Calculated properties

r2SCAN+rVV10 with HSE06 band edges predicts that Ge on Te's site in trigonal Te in P3121 (remark: a further charge may be stable; this method missed its lab check) has a maximum stable charge state of 0.00 e and a lowest stable charge state of -2 e.